formula	symmetry	functional	result
Na2PbMnCl6	R3	r²SCAN+U+rVV10	ΔE to next VB (same spin) 0.12 eV
Ac4B4Br5	C2/m	r²SCAN+rVV10	electron occupation of the 6d subshell per actinium atom 1.8; mean energy of the filled actinium 6d states measured from the Fermi level -3.97 eV; electron occupation of the 5f subshell per actinium atom 0.4; mean energy of the filled actinium 5f states measured from the Fermi level -4.45 eV; electron occupation of the 2p subshell per boron atom 2.4; electron occupation of the 4p subshell per bromine atom 5.3
NbCa2Na3S6	C2/m	r²SCAN	electron effective mass m* 1.30 m_e
SrF	P4/nmm	r²SCAN+rVV10	EFG Vzz (Sr) -3.05 ×10²¹ V/m²; ηQ(Sr) 0.00; magnitude of CQ(Sr) 22.5 MHz; highest ν_NQR(Sr) 3.75 MHz; EFG Vzz (F) 0.33 ×10²¹ V/m²; ηQ(F) 0.00
CoRb2F5	Pmmm	HSE06	calculated Eg (direct) 4.10 eV
SnTi3O	Pm-3m	r²SCAN	reflectance at a wavelength of 450 nm 42 %; reflectance at a wavelength of 550 nm 58 %; reflectance at a wavelength of 633 nm 63 %; reflectance at a wavelength of 650 nm 64 %
Rh3VTi4	I4/mmm	r²SCAN	reflectance at a wavelength of 450 nm 52 %; reflectance at a wavelength of 550 nm 67 %; reflectance at a wavelength of 633 nm 69 %; reflectance at a wavelength of 650 nm 69 %
GaIrNiMn	I-4m2	r²SCAN	ε″ (interband, 3 eV) 15; ε″ (interband, 5 eV) 8.6
EuAuP	P63/mmc	r²SCAN	DOS at the Fermi level 0.23 per eV per atom
FeAuSb4	P21/c	r²SCAN	DOS(EF) (with SOC) 0.40 per eV per atom
VAl2Cl8	C2/c	HSE06	largest magnitude of the magnetisation integrated over one V-centred atomic sphere 2.51 μ_B
PtNi	Pmmn	r²SCAN	rigidity modulus 76.0 GPa; Young's modulus of elasticity 205 GPa; Poisson's coefficient ν 0.35; density 15.9 g cm⁻³; bulk modulus (K) 230 GPa; universal elastic anisotropy index 0.63